Simulation summary

1. reaction of adsorbed IrCl(CO)3 with adsorbed Si(CH3)3 to form adsorbed Ir(CO)3 and SiCl(CH3)3 on Ir(111): optB88-vdW//rev-vdW-DF2 (remark: the same calculation in rev-vdW-DF2 missed its lab check) activation barrier with respect to the separately adsorbed reactants 1.30 eV
2. surface step CH2C(O)CHC(CH2)O* + O* → CH2C(O)CHC(CH)O* + OH* on the (111) face of molybdenum: rev-vdW-DF2 (remark: this method missed its lab check) activation barrier with respect to the separately adsorbed reactants 1.37 eV
3. the reaction Ru(Me-amd)2(CO)2* + O* → Ru(Me-amd)2(CO)* + CO2* on Ru(0001), Me-amd: N,N'-dimethylacetamidinate: r²SCAN+rVV10//rev-vdW-DF2 (remark: the same calculation in rev-vdW-DF2 missed its lab check; only an estimate, as no saddle converged) activation barrier with respect to the separately adsorbed reactants 1.30 eV
4. reaction Rh(acac)(CO)2* + O* → Rh(CH3C(O)CHC(CH2)O)(CO)2* + OH* on Rh(111) precovered with 7.6 O per nm², 1.57 nm² cell, acac: acetylacetonate: optB88-vdW//rev-vdW-DF2 (remark: the same calculation in rev-vdW-DF2 missed its lab check on clean surfaces' barriers; the layer rearranges into a higher form than its reference, and a lower one may exist; the search may have missed a lower arrangement of the layer) activation barrier with respect to the separately adsorbed reactants 1.00 eV